Computed values

| Formula | Symmetry | Method | Result |
|---|---|---|---|
| NaCuF2 | P4/mmm, no. 123 | SevenNet-l3i5 (machine-learned potential) | C44 18.24 GPa; Poisson's ratio (Hill) 0.396; longitudinal acoustic velocity (polycrystalline average) 4.372 km s⁻¹; transverse elastic wave velocity in the polycrystal 1.815 km s⁻¹; elastic Debye temperature θD 266.3 K |
| B2 TaW | - | PBE | C44 64.72 GPa; Poisson's ratio (Hill) 0.368; longitudinal acoustic velocity (polycrystalline average) 4.393 km s⁻¹; transverse elastic wave velocity in the polycrystal 2.008 km s⁻¹; elastic Debye temperature θD 261.8 K |
| Mo4Ag | I4/mmm, no. 139 | SevenNet-l3i5 (machine-learned potential) | C44 43.93 GPa |
| Ag2AlGaS4 | I-4 | PET-OMAD-S+D3(BJ) (machine-learned potential) | C44 12.40 GPa |